DFT results

When HfTiNbC3 (hafnium titanium niobium carbide) (space group I4mm, #107) is calculated with SevenNet-l3i5 (machine-learned potential), the elastic constant C44 is 143.7 GPa, the Poisson's ratio (Hill average) is 0.230, the longitudinal speed of sound in a polycrystal is 7.569 km/s, the transverse speed of sound in a polycrystal is 4.482 km/s and the elastic Debye temperature is 654.8 K. When intermetallic Sr2PtAl (space group R3m, #160) (-1% strain applied along the [11-20] axis) is calculated with DFT (r2SCAN), the calculated band gap is 0.00 eV. We ran DFT (r2SCAN) on CsGeSbBr6 (space group P312) (on the lattice of CsSnSbBr6) and found that its lowest optical phonon at the zone centre (negative if imaginary) is -81.60 cm⁻¹, its mean electronic relative permittivity is 3.537 and its long-wavelength refractive index (mean over directions) is 1.881. We ran LDA+SOC on intermetallic Zn3Al (space group Pm-3m, #221) and found that its density of states within about 0.4 eV of the Fermi level is 0.276 states/eV per atom.